DFT results

Formula	Symmetry	System	Method	Remark	Result
H5As3O10	P-1	-	r2SCAN+rVV10	-	E above hull 0.0 meV/atom; cohesion energy 3.94 eV per atom; volumetric mass density 3.63 g/cm^3
PtBe₅ intermetallic	No. 216	p-type transport	r2SCAN + SOC	The undoped crystal's own electrons and holes change the coefficient by 10 μV/K or more up to 10¹⁹ per cm³ at 300 K, up to 10²⁰ at 600 K and up to 10²⁰ at 900 K, and the second set's often at heavier doping and lower temperature too. Those values hang on the gap, and on giving electrons and holes the same relaxation time. HSE06 gives these bands a gap of 0.31 eV	maximum PF/τ at 300 K 23 ×10¹⁰ W/(m K² s); maximum PF/τ at 600 K 58 ×10¹⁰ W/(m K² s); maximum PF/τ at 900 K 83 ×10¹⁰ W/(m K² s)
K2NiP2	Cmcm	at 300 K	r²SCAN	-	cubic anharmonic force as a percentage of the harmonic force at classical thermal displacements 23; four-phonon percentage of the total scattering rate of heat-carrying phonons 13; percentage of κ_lat carried by phonon coherences 9
BaSrAg₂Se₂F₂	No. 99	-	r²SCAN	-	average on-site force constant of Ag 37 N/m; average on-site force constant of Ba 98 N/m; average on-site force constant of Sr 82 N/m; average on-site force constant of Se 78 N/m; average on-site force constant of F 64 N/m
lead tetraborate (PbB₄O₇)	No. 31	-	r²SCAN	-	rms atomic displacement of lead per Cartesian direction at 0 K 0.034 Å; rms atomic displacement of boron per Cartesian direction at 0 K 0.048 Å; rms atomic displacement of oxygen per Cartesian direction at 0 K 0.049 Å
zinc-blende BeSe	F-43m	-	r²SCAN	-	rms atomic displacement of beryllium per Cartesian direction at 298 K 0.090 Å; rms atomic displacement of selenium per Cartesian direction at 298 K 0.074 Å
TeS₂O₈	No. 12	-	r2SCAN and r2SCAN+rVV10	has imaginary modes	optical permittivity ε_opt 3.50; index of refraction 1.87; linear birefringence 0.562; reflectance R (hν < Eg) 0.092; αel 15.9 Å³ per formula unit; wavenumber of the highest-lying longitudinal polar phonon 1363 cm^-1
AgScSeS	No. 160	conduction-band electrons	HSE06 + SOC	-	thermoelectric power (TEP) at 900 K with doping of 1e+18 per cubic centimetre -733 uV/K; thermoelectric power (TEP) at 900 K with doping of 1e+19 per cubic centimetre -535 uV/K; thermoelectric power (TEP) at 900 K with doping of 1e+20 per cubic centimetre -338 uV/K; thermoelectric power (TEP) at 900 K with doping of 1e+21 per cubic centimetre -154 uV/K